First-principles data

Crystal	Symmetry	Case	Functional	Remark	Calculated band gap [eV]	measured
V5Mo3	P4/mmm	+1.2% uniaxial strain along [001]	optB86b-vdW	-	0.0	-
AlGa₇Te₃Se₅	P3m1	ε_biax = +1.5% in the (0001) plane	HSE06+D3(BJ)	-	1.0	-
Al₄AsSb₃	I-42m	-	GW (G₀W₀@HSE06)	-	1.9	-
CoCaGe	P4/nmm	at 6 GPa	DFT-HSE06	-	0.0	-
C₁₀H₁₀Cl₂HgN₆O₂	P-1	-	GW (G₀W₀@PBE)	-	4.9	-
Cu8AgAu	P2/m	-	vdW-DF3-opt1	-	0.0	-
Au₃Hf₅	P4/mmm	-	DFT-r2SCAN	-	0.0	-
Ag₄SiGeS₆	Cm	at 4 GPa	MS1	-	1.2	-
Pd₃Co₂Fe₂	R3m	-	DFT-r2SCAN	-	0.0	-
NiW₂TiSi₄	Pm	+2.4% strain along the [010] axis, no transverse cell relaxation	DFT-r2SCAN	-	0.0	-
C₂I₄O₂Pt₂	C2/c	at 6 GPa	r²SCAN0	-	3.0	-
InY₃N₂	P6₃/mmc	-	DFT-r2SCAN	-	0.0	-
SnEu₂SeTe₂	Immm	-	DFT-HSE06	-	0.9	-
Mo₃TaSe₆Te₂	Cm	+1% uniaxial deformation along [100]	rVV10	-	0.0	-
GaAlIn₈As₁₀	Cm	+2% strain along the [010] axis, no transverse cell relaxation	DFT (LDA)	-	0.0	-
Al₃Fe₄Mn	P4/mmm	+1% uniaxial deformation along [001]	DFT-r2SCAN	doubtful: it relaxed to a cell whose proportions differ from the given one's by over 8%	0.0	-
ScZn₂LiO₄	I-42m	-	r²SCAN0	-	5.4	-
Sc₂SbSe	R-3m	-3.6% biaxial (11-20) strain at constant perpendicular cell length	DFT-HSE06	-	0.0	-
Cu₃Au₂Y₃	P-62m	-	DFT-r2SCAN	-	0.0	-
BiBa₄I₅	Immm	-	GW (G₀W₀@r²SCAN)	doubtful: the differences between the cells may be largely numerical noise or rounding	2.5	-
KO₃I	P2₁/m	-	AM05	-	2.8	KO3I (P1): optical gap 4.02 eV (single crystal, 298 K, optical absorption edge)
B₄N₂PAs	Cm	-	DFT-r2SCAN	-	0.4	-
LiInGeS4	I-4	-	DFT-HSE06	-	3.7	-
Mn₃HgSe₃Te	P3m1	ferromagnetic configuration	HISS	-	1.2	-
Ni₅Co	C2/m	-	r²SCAN-L	-	0.0	-
alpha-MoNiO₄	C2/m	+2.4% biaxial (100) strain at constant perpendicular cell length	PBEsol+DMFT	-	3.2	unstrained MoNiO4 (C2/m): band gap 2.2 eV
AlNaSe₂	P-3m1	-	DFT (LDA)	-	1.8	-
Cu₂YMg	P6₃/mmc	at 20 GPa	DFT-HSE06	-	0.0	-
FeLu₂LiO₆	R-3	spin spiral, turn angle 120°	DFT-PBEsol	doubtful	0.6	-
A15 PdV₃	Pm-3n	+2.4% [110]/[001] shear strain	DFT-HSE06	-	0.0	unstrained PdV3 (A15, Pm-3n): band gap 0 eV (a metal, no gap)
SnNiCu₂O₄	P2/m	↑↓↑↓ spin order	DFT-HSE06	doubtful: the k-points may have missed a band edge, or a crossing of bands	2.1	-
HgAgKS₂	C2/m	ε_biax = +3% in the (010) plane	GW (G₀W₀@HSE06)	-	1.5	-